r²SCAN gives orthorhombic In$_{2}$AlCo$_{4}$Ge in Pmmm a volume of 13.4 Å³ per atom.
Tersoff (force field) predicts that orthorhombic GeSi$_{7}$ in Pmm2 has a volume of 20.3 Å³ per atom.
r²SCAN+SOC gives monoclinic SnCsFBr$_{2}$ in P2$_{1}$/m (at a pressure of 6 GPa) a volume of 25.8 Å³ per atom.
optB86b-vdW predicts that tetragonal SnHf$_{2}$Mg in P4/mmm has a volume of 21.0 Å³ per atom.
HSEsol+SOC gives tetragonal Cd$_{4}$STe$_{3}$ in I$\bar{4}$2m a volume of 31.3 Å³ per atom.
LDA gives trigonal FeRuBaO$_{6}$ in P312 (remark: doubtful) a volume of 13.3 Å³ per atom.
HSE06 gives orthorhombic Ni$_{2}$La$_{2}$O$_{3}$N in Fmmm a volume of 13.1 Å³ per atom.
HSE06 predicts that AlVCl6 in R-3 has a volume of 21.2 Å³ per atom.